* Mg2Si2P3As (C2), Te atom occupying a P lattice site (Te_P) (site 2 of 2), 1 out of 12: r2SCAN substitutional energy 1.54 eV
* ZrAg3S4 (P-43m), neutral Ag-on-Zr antisite, 32-atom cell: PBEsol (remark: doubtful: the average over energy may be far from the value at the Fermi level itself, and can even change the other way) N(E) within ~0.4 eV of EF 0.668 states/eV per atom